Computed values

| Formula | Symmetry | Case | Functional | Remark | Result |
|---|---|---|---|---|---|
| Mo3Te8V | Imm2 | neutral Mo_Te center (site 3 of 4), 24-atom simulation cell | optB88-vdW | - | electronic DOS in a window of about ±0.4 eV centered on the Fermi energy 0.522 states/eV per atom; near-EF spin polarization -7.94 %; total spin moment ms of the cell 0.880 Bohr magnetons; maximum local spin moment 0.601 Bohr magnetons |
| Ag2CdSe4Sn | Fmm2 | - | r²SCAN-L | - | average volume per atom 28.5 Å³/atom |
| EuRbS2 | R-3m | (11-20)-oriented surface, 8.3 Å slab | DFT-PBEsol | doubtful: the result may have an error that comes from the set-up or the analysis | maximum local spin moment 6.397 Bohr magnetons |
| Ti2Mo3 | C2/m | (100) surface, 19.0 Å film | EAM (force field) | - | surface energy per unit area 1.69 J/m² |
| Hg3Zn2Te5 | C2 | (100) surface, 5.0 Å film | DFT-HSE06 | - | calculated lowest direct band-gap energy E_dir 2.643 eV |
| CdAs2 | I4122 | Li substituting for As, 1 in 16 | DFT-r2SCAN | - | length of lattice vector c 4.619 Å; ⟨d⟩ from the doped site to its 4 NNs 2.793 Å; change in cell volume per atom -0.118 % |
| SSbU | P4/nmm | Pu_U center, site fraction 1/8 | DFT-HSE06 | - | total spin moment ms of the cell 25.71 Bohr magnetons; maximum local spin moment 4.735 Bohr magnetons |
| Cu2GeS3TeZn | Cm | Mn_Cu center, site fraction 1/8 | DFT-r2SCAN | doubtful: the moment doesn't fit the electron count, so bands are partly filled on this k-mesh | total spin moment ms of the cell 4.476 Bohr magnetons; maximum local spin moment 4.212 Bohr magnetons |